First-principles data

When AuInTe4 (space group C2/m, No. 12) is calculated with PBEsol, the shortest In nearest-neighbour distance is 2.935 angstrom and the longest In bond length in the first coordination shell is 2.975 angstrom.